Computed values

α-cristobalite SiO<sub>2</sub>(101) terminated by 4.9 non-geminal single silanol groups per nm², reaction O-H* + SiMe3(OMe) + NH3 → O-SiMe3* + MeOH + NH3 (first ligand exchange), 1.63 nm² cell by r²SCAN+rVV10 (remark: this method missed its lab check on barriers; a higher saddle may lie on the way; a lower path may exist; the saddle covers only a later part of the step; the saddle covers only part of the step) → activation energy of the reverse reaction starting from the adsorbed products 1.18 eV